Calculated properties

At the HSE level, BaSrF2 in R-3m shows a formation energy of -3.0 eV/atom.
At the HSE level, Ba2In3Ge in R-3m shows a formation energy of -0.5 eV/atom.
At the GGA-PBEsol level, Sr3PbS4 in Pmmm shows a formation energy of -1.8 eV/atom.
According to GGA-PBEsol, Sc2InAlC in P4/mmm has a formation energy of -0.5 eV/atom.